DFT results

Task: estimate the r²SCAN+rVV10 result for CdWN2 [P63mc] (nonmagnetic calculation).
Answer: atomic volume 11.9 Å³/atom

Task: estimate the DFT-r2SCAN result for Sc3C4 [P4/m].
Answer: atomic volume 12.3 Å³/atom

Task: estimate the r²SCAN+rVV10 result for (Se6)(Te3Se3) [R3].
Answer: atomic volume 29.1 Å³/atom

Q: What does DFT-r2SCAN give for Ac2O2S [P-3m1]?
A: The atomic volume is 22.1 Å³/atom.